First-principles data

[GGA-PBE] SnSi2GeO8 in Pmmm (remark: doubtful: the cell and its end members may not have kept one structure): mixing enthalpy with respect to Pmmm SnSi₃O₈ and Pmmm SnGe₃O₈ = 40.15 meV atom⁻¹